DFT results

## N on O's site in amorphous InGaZnO4 (cooled at 270 K/ps), at an O site originally bonded to Ga at 1.84 Å, Zn at 1.98 Å, Zn at 2.15 Å, In at 2.20 Å
HSE06 results
remark: a learned potential made the glass; not checked against measurements, and a related check on crystals missed; a single hole may be bound too weakly; one site in one model
donor ionization energy (+/0): 1.27 eV
E_CBM - E(0/-): 1.05 eV
E(+/0) - E_VBM: 1.25 eV
acceptor ionization energy (0/-): 1.48 eV